Task: estimate the r2SCAN+rVV10 result for Rb2SnCl4 [C2/m].
Answer: lowest optical vibration at Γ -42 cm⁻¹ and highest vibration at Γ, with the longitudinal shift 223 cm⁻¹

Q: What does r2SCAN+rVV10 give for K3Na(SO4)2 [P-3m1, trigonal]?
A: The lowest optical vibration at Γ is 56 cm⁻¹ and the highest vibration at Γ, with the longitudinal shift is 1249 cm⁻¹.

Task: estimate the r2SCAN+rVV10 result for Ca5MgP4 [Pmn2_1, orthorhombic].
Answer: lowest optical vibration at Γ 52 cm⁻¹ and highest vibration at Γ, with the longitudinal shift 383 cm⁻¹

Task: estimate the r2SCAN+rVV10 result for grumiplucite (Bi2HgS4).
Answer: lowest optical vibration at Γ 17 cm⁻¹ and highest vibration at Γ, with the longitudinal shift 353 cm⁻¹

Task: estimate the r2SCAN+rVV10 result for RbKI2O4F4 [P21].
Answer: lowest optical vibration at Γ 38 cm⁻¹, highest vibration at Γ, with the longitudinal shift 850 cm⁻¹ and mean frequency of the polar vibrations 81 cm⁻¹

Q: What does r2SCAN+rVV10 give for LiBeF3 [R-3, rhombohedral]?
A: The lowest optical vibration at Γ is 35 cm⁻¹ and the highest vibration at Γ, with the longitudinal shift is 950 cm⁻¹.

Q: What does r2SCAN+rVV10 give for Mg9Se8I2 [P-4m2, tetragonal]?
A: The lowest optical vibration at Γ is 21 cm⁻¹, the highest vibration at Γ, with the longitudinal shift is 342 cm⁻¹ and the least principal static permittivity is 5.78.

Task: estimate the r2SCAN+rVV10 result for Li2SiO3 [Cmc2_1, orthorhombic].
Answer: lowest optical vibration at Γ 210 cm⁻¹, highest vibration at Γ, with the longitudinal shift 1151 cm⁻¹ and mean frequency of the polar vibrations 429 cm⁻¹